Simulation summary

CoGe (cobalt monogermanide) [P63/mmc], hexagonal wurtzite as starting point by DFT (PBEsol) → density of states N(E) averaged over approximately EF ± 0.2 eV 0.960 states/eV per atom, average electron speed at the Fermi level 3.152 10⁵ m/s, energy per atom referenced to the C2/m structure 528.9 meV/atom
B2AsP [P-4m2] by HSE06 hybrid DFT → cell parameter a 3.283 angstrom, lattice parameter c 13.95 angstrom, density 4.225 g cm⁻³, avg. NN distance rNN 2.004 angstrom
CdBaS2O8 [R-3] by M06-SX → theoretical electronic band gap 7.14 eV
Sn2AgNi3Sb [Cm], -3% isotropic strain within the (100) plane by r2SCAN meta-GGA → V/N 16.9 A^3/atom